DFT-LDA gives a neutral Mo-on-Te antisite (site 1 of 4) in TiMo3Te8 (space group Cm) (24-atom cell, from the pure elements) (remark: doubtful: it includes the strain energy of another functional's geometry) a formation energy E_f of 3.87 eV.
HSE gives neutral antisite Sn on the Mg sublattice (Sn_Mg) (next to 1 Ga, 10 Mg and 1 Sn) in Mg₁₄GaSn (space group P-6m2) (32-atom cell, from the pure elements) (remark: doubtful: it includes the strain energy of another functional's geometry) a formation energy E_f of -0.21 eV.
HSE gives a neutral Al vacancy (V_Al) (site 2 of 2) in ordered In₀.₆₂₅Al₀.₃₇₅As (space group P222) (32-atom cell, from the pure elements) (remark: doubtful: it includes the strain energy of another functional's geometry) a formation energy E_f of 4.85 eV.
MS1 gives a neutral interstitial Li atom (Liᵢ) in inverse spinel NiAl₂O₄ (space group Imma) (28-atom cell, from the pure elements) (remark: doubtful: it includes the strain energy of another functional's geometry) a formation energy E_f of 2.04 eV.
r²SCAN predicts that a neutral V vacancy (8-fold site) in V3O7 (space group Pmmn) (40-atom cell, O-rich) (remark: doubtful: it includes the strain energy of another functional's geometry) has a formation energy E_f of 0.70 eV.
BEEF-vdW predicts that a neutral Al-on-Cu antisite in Ag2CuAl2 (space group Imm2) (35-atom cell, from the pure elements) (remark: doubtful: it includes the strain energy of another functional's geometry) has a formation energy E_f of 0.19 eV.
HSE predicts that a neutral Ag vacancy (8-fold site) in FeAg3F7 (space group Cmmm) (33-atom cell, from the pure elements) (remark: not the ground state; doubtful: it includes the strain energy of another functional's geometry) has a formation energy E_f of 1.44 eV.
r²SCAN predicts that neutral antisite Ta on the Nb sublattice (Ta_Nb) in ordered Ta₀.₆Nb₀.₄N (space group P-6m2) (40-atom cell, from the pure elements) has a formation energy E_f of -0.01 eV.
MS-B86bl predicts that neutral interstitial As (Asᵢ) in As₁₀Te₃ (space group R-3m) (52-atom cell, As-rich) (remark: doubtful: it includes the strain energy of another functional's geometry) has a formation energy E_f of 1.73 eV.
r2SCAN+SOC gives a neutral Ca interstitial in Ca9In4N (space group P-1) (28-atom cell, from the pure elements) (remark: doubtful: it includes the strain energy of another functional's geometry) a formation energy E_f of 1.02 eV.
AM05 predicts that neutral antisite Al on the As sublattice (Al_As) (next to 3 Al and 1 In) in InAlPAs (space group R3m) (32-atom cell, from the pure elements) (remark: doubtful: it includes the strain energy of another functional's geometry) has a formation energy E_f of 3.08 eV.
HSE gives a neutral Pd vacancy in Ta3Pd (space group Pm-3n) (32-atom cell, Pd-rich) (remark: doubtful: it includes the strain energy of another functional's geometry) a formation energy E_f of 4.41 eV.
HSE gives a neutral Pt vacancy (V_Pt) (next to 6 Pt and 6 Rh) in Rh₃Pt₅ (space group C2) (32-atom cell, Pt-rich) (remark: doubtful: it includes the strain energy of another functional's geometry) a formation energy E_f of 1.19 eV.
MACE-MPA-0 (machine-learned potential) gives a neutral Al vacancy (V_Al) (site 3 of 6) in ordered Ga₀.₂₅Al₀.₇₅As (space group R3m) (48-atom cell, from the pure elements) a formation energy E_f of 3.62 eV.
rVV10 gives neutral antisite Zr on the Al sublattice (Zr_Al) in Zr₃PdCu₂Al₃ (space group P31m) (27-atom cell, from the pure elements) (remark: doubtful: it includes the strain energy of another functional's geometry) a formation energy E_f of 2.24 eV.
MACE-MPA-0 (machine-learned potential) gives a neutral Ga vacancy (V_Ga) in Sc₂CoGa (space group P4/mmm) (32-atom cell, from the pure elements) a formation energy E_f of 1.67 eV.
SCAN+rVV10 predicts that neutral interstitial Tl (Tlᵢ) in pseudo-hollandite TlCr₅Se₈ (28-atom cell, from the pure elements) (remark: doubtful: it includes the strain energy of another functional's geometry) has a formation energy E_f of 0.97 eV.
r²SCAN predicts that a neutral Sn vacancy (V_Sn) (site 3 of 3) in Sr₂Pt₃AgSn₄ (space group P-4m2) (30-atom cell, from the pure elements) has a formation energy E_f of 1.54 eV.
r²SCAN gives a neutral F vacancy (V_F) in SrY₂F₈ (space group P4/mmm) (33-atom cell, from the pure elements) a formation energy E_f of 6.87 eV.
GGA-PBEsol predicts that a neutral Au vacancy (V_Au) (site 1 of 3) in MnAu₅Zn₂ (space group Pbam) (32-atom cell, from the pure elements) has a formation energy E_f of 0.76 eV.
HSE06+D3(BJ) gives a neutral I-on-Ru antisite in RuI3 (space group P63/mcm) (24-atom cell, I-rich) (remark: doubtful: it includes the strain energy of another functional's geometry) a formation energy E_f of -0.72 eV.
MACE-MPA-0 (machine-learned potential) gives neutral interstitial Sn (Snᵢ) in MgZr₆Sn (space group P-6m2) (24-atom cell, from the pure elements) a formation energy E_f of 1.58 eV.
MACE-MPA-0 (machine-learned potential) gives a neutral S vacancy (V_S) (site 1 of 3) in Li₂SnGeS₄ (space group Cm) (32-atom cell, from the pure elements) a formation energy E_f of 1.80 eV.
vdW-DF-C09 predicts that neutral antisite Na on the Zr sublattice (Na_Zr) in Na₂MgZrSe₄ (space group P2/m) (32-atom cell, from the pure elements) (remark: doubtful: it includes the strain energy of another functional's geometry) has a formation energy E_f of 4.46 eV.
GGA-PBEsol gives a neutral Sn vacancy (V_Sn) in MnCo₂Sn (space group P4/mmm) (32-atom cell, from the pure elements) a formation energy E_f of 3.40 eV.
r²SCAN gives a neutral Te vacancy (V_Te) in SrAg₂Te₂ (space group I4/mmm) (25-atom cell, from the pure elements) a formation energy E_f of 1.90 eV.
r2SCAN+SOC gives a neutral Zn-on-Au antisite in Nb4AuZnC2 (space group P-6m2) (32-atom cell, from the pure elements) (remark: doubtful: it includes the strain energy of another functional's geometry) a formation energy E_f of 0.22 eV.
GGA-PBEsol predicts that neutral antisite Si on the Ge sublattice (Si_Ge) in GeSi₅ (space group P2/c) (48-atom cell, Ge-rich) has a formation energy E_f of -0.04 eV.
PET-OMat-S (machine-learned potential) predicts that neutral antisite Ag on the Mg sublattice (Ag_Mg) (site 2 of 2) in Mg₃AgIn₁₂ (space group P4/mmm) (32-atom cell, from the pure elements) has a formation energy E_f of 0.39 eV.
BEEF-vdW predicts that a neutral Zn vacancy in Ba4Mg3Zn (space group P4/mmm) (32-atom cell, from the pure elements) (remark: doubtful: it includes the strain energy of another functional's geometry) has a formation energy E_f of 0.81 eV.
HSE predicts that a neutral Sr vacancy (V_Sr) (site 2 of 2) in SrBiO₃ (space group R3) (30-atom cell, from the pure elements) (remark: doubtful: it includes the strain energy of another functional's geometry) has a formation energy E_f of 7.76 eV.
HSE gives a neutral Ga vacancy (V_Ga) (site 2 of 3) in Zr₄PtGa₃ (space group Pmm2) (32-atom cell, from the pure elements) (remark: doubtful: it includes the strain energy of another functional's geometry) a formation energy E_f of 2.96 eV.